Computed values

## α-quartz silica in P3221, no. 154, Al-H pair (Al_{Si}–H_{i}), in the q = 0 charge state
r²SCAN results
Bader charge of O (one atom 0.9 Å from the defect's centre): -1.54 e
Bader charge of O (one atom 1.8 Å from the defect's centre): -1.61 e
Bader charge of O (one atom 2.4 Å from the defect's centre): -1.62 e
Bader charge of Si (one atom 2.5 Å from the defect's centre): 3.23 e
Bader charge of O (one atom 2.6 Å from the defect's centre): -1.61 e
Bader charge of O (one atom 3.0 Å from the defect's centre): -1.62 e